r²SCAN+rVV10 run on BiSb3Te6 (Cm, monoclinic) finished: E_above_hull = 1 meV/atom
DFT-r2SCAN run on Sr5In2As (I4/mcm) finished: E_above_hull = 98 meV/atom
DFT-r2SCAN run on SrAg2AsS4 (I222, orthorhombic) finished: E_above_hull = 104 meV/atom, cohesive energy = 3.42 eV per atom, electronic density of states at the Fermi level N(EF) = 0.07 per eV per atom, γ_band = 1.28 mJ/(mol K²)
DFT-r2SCAN run on In6Ga5Sn (C2/m) finished: E_above_hull = 86 meV/atom
DFT-r2SCAN run on Sm4Pd4Si3 (C2/c, monoclinic) finished: E_above_hull = 49 meV/atom
DFT-r2SCAN run on Rb2MgNiH6 (P-3m1, trigonal) finished: E_above_hull = 39 meV/atom
DFT-r2SCAN run on Ti5Mn4Au (P4/mmm, tetragonal) finished: E_above_hull = 40 meV/atom
r²SCAN+rVV10 run on Cs3Ge2H4 (C2/c, monoclinic) finished: E_above_hull = 81 meV/atom, cohesive energy = 2.39 eV per atom, volumetric mass density = 3.08 g/cm3
DFT-r2SCAN run on Sc3SiN (Cmcm, orthorhombic) finished: E_above_hull = 69 meV/atom, cohesive energy = 5.55 eV per atom, electronic density of states at the Fermi level N(EF) = 0.56 per eV per atom, γ_band = 6.55 mJ/(mol K²), volumetric mass density = 3.59 g/cm3
r²SCAN+rVV10 run on Y3InSe (Pnma, orthorhombic) finished: E_above_hull = 20 meV/atom, cohesive energy = 4.78 eV per atom, electronic density of states at the Fermi level N(EF) = 0.49 per eV per atom, γ_band = 5.75 mJ/(mol K²), volumetric mass density = 5.62 g/cm3
DFT-r2SCAN run on Ba2NbO4 (P21/c) finished: E_above_hull = 91 meV/atom, cohesive energy = 6.06 eV per atom
DFT-r2SCAN run on Sc4MnZn (P-1, triclinic) finished: E_above_hull = 67 meV/atom, electronic density of states at the Fermi level N(EF) = 0.90 per eV per atom, γ_band = 12.78 mJ/(mol K²)
DFT-r2SCAN run on Sm3BiO3 (C2/m, monoclinic) finished: E_above_hull = 18 meV/atom, formation energy with SOC = -2.961 eV per atom
r²SCAN+U run on Fe3(AsO4)2(O2)4 (P-1, triclinic) finished: E_above_hull = 151 meV/atom, volumetric mass density = 3.69 g/cm3
DFT-r2SCAN run on Y4C2Sb (Cmcm, orthorhombic) finished: E_above_hull = 7 meV/atom, cohesive energy = 5.61 eV per atom, electronic density of states at the Fermi level N(EF) = 0.07 per eV per atom, γ_band = 1.12 mJ/(mol K²), volumetric mass density = 5.48 g/cm3, formation energy with SOC = -0.720 eV per atom
DFT-r2SCAN run on V4Ga3Al2 (C2/m, monoclinic) finished: E_above_hull = 77 meV/atom
DFT-r2SCAN run on K2AgF5 (C2/c, monoclinic) finished: E_above_hull = 24 meV/atom
DFT-r2SCAN run on Ca3Al (Pnma, orthorhombic) finished: E_above_hull = 29 meV/atom, electronic density of states at the Fermi level N(EF) = 0.29 per eV per atom, γ_band = 2.76 mJ/(mol K²) [experiment: Ca3Al (amorphous): Sommerfeld coefficient = 2.54 ×10⁻⁴ k_B/K per atom (low-temperature specific heat)]
DFT-r2SCAN run on Cr4RhIr3 (Pmma, orthorhombic) finished: E_above_hull = 22 meV/atom
DFT-r2SCAN run on TaV2Al4 (I4/mmm, tetragonal) finished: E_above_hull = 42 meV/atom
DFT-r2SCAN run on Fe2PdO (Cm, monoclinic) finished: E_above_hull = 306 meV/atom, cohesive energy = 4.54 eV per atom, electronic density of states at the Fermi level N(EF) = 0.40 per eV per atom, γ_band = 3.80 mJ/(mol K²), volumetric mass density = 7.47 g/cm3
DFT-r2SCAN run on CaCu5-type LaCo5 (P6/mmm, hexagonal) finished: E_above_hull = 66 meV/atom, cohesive energy = 4.55 eV per atom, electronic density of states at the Fermi level N(EF) = 0.77 per eV per atom, γ_band = 10.98 mJ/(mol K²)
DFT-r2SCAN run on LaCeCu2O2Te2 (Pm) finished: E_above_hull = 12 meV/atom, cohesive energy = 5.29 eV per atom, volumetric mass density = 7.11 g/cm3, formation energy with SOC = -2.046 eV per atom
r²SCAN+rVV10 run on Cs2YbInI6 (Fm-3m, cubic) finished: E_above_hull = 46 meV/atom
DFT-r2SCAN run on La6IO12 (R-3, rhombohedral) finished: E_above_hull = 33 meV/atom, cohesive energy = 6.15 eV per atom, volumetric mass density = 6.14 g/cm3, formation energy with SOC = -3.046 eV per atom
r²SCAN+U+rVV10 run on Co(CO3)(O2) (P1, triclinic) finished: E_above_hull = 124 meV/atom, volumetric mass density = 3.06 g/cm3
DFT-r2SCAN run on Cs2RbMnH6 (I4/mmm, tetragonal) finished: E_above_hull = 28 meV/atom, cohesive energy = 2.15 eV per atom, electronic density of states at the Fermi level N(EF) = 0.017 per eV per atom, γ_band = 0.4 mJ/(mol K²), volumetric mass density = 3.58 g/cm3
DFT-r2SCAN run on Y2GaGe (P21/m) finished: E_above_hull = 0.0 meV/atom, cohesive energy = 4.65 eV per atom, electronic density of states at the Fermi level N(EF) = 0.35 per eV per atom, γ_band = 3.28 mJ/(mol K²)
r²SCAN+rVV10 run on Cs12PaO7 (R-3, rhombohedral) finished: E_above_hull = 10 meV/atom, cohesive energy = 3.44 eV per atom, electronic density of states at the Fermi level N(EF) = 0.17 per eV per atom, γ_band = 8.2 mJ/(mol K²), volumetric mass density = 3.60 g/cm3, formation energy with SOC = -1.636 eV per atom
DFT-r2SCAN run on Ho5Tl3 (P63/mcm, hexagonal) (remark: 4f levels left out) finished: E_above_hull = 12 meV/atom
DFT-r2SCAN run on Cr6RuRh5 (Immm, orthorhombic) finished: E_above_hull = 42 meV/atom
DFT-r2SCAN run on Cr3Rh4Ge (I4/mmm, tetragonal) finished: E_above_hull = 7 meV/atom